Computed values

DFT-r2SCAN gives TiAl (titanium monoaluminide) [P4/mmm, tetragonal] (L10 structure, under a constant hydrostatic tension of 2 GPa, in tension along [001], other stresses relaxed, stress and strain counted from the hydrostatic state) (remark: past the first instability in r2SCAN) an enthalpy per atom at 5% tensile strain relative to zero strain of 16.1 meV per atom, an enthalpy per atom at 7.5% tensile strain relative to zero strain of 35.6 meV per atom, an enthalpy per atom at 10% tensile strain relative to zero strain of 61.5 meV per atom, an enthalpy per atom at 12.5% tensile strain relative to zero strain of 93.2 meV per atom, an enthalpy per atom at 15% tensile strain relative to zero strain of 130.8 meV per atom and an enthalpy per atom at 17.5% tensile strain relative to zero strain of 174.4 meV per atom. DFT-r2SCAN predicts that InAs [F-43m] (under a constant hydrostatic pressure of 4 GPa, in tension along [100], other stresses relaxed, stress and strain counted from the hydrostatic state) has an enthalpy per atom at 1% tensile strain relative to zero strain of 0.4 meV per atom, an enthalpy per atom at 2.5% tensile strain relative to zero strain of 2.7 meV per atom, an enthalpy per atom at 5% tensile strain relative to zero strain of 11.1 meV per atom, an enthalpy per atom at 7.5% tensile strain relative to zero strain of 25.7 meV per atom, an enthalpy per atom at 10% tensile strain relative to zero strain of 46.6 meV per atom and an enthalpy per atom at 12.5% tensile strain relative to zero strain of 74.3 meV per atom.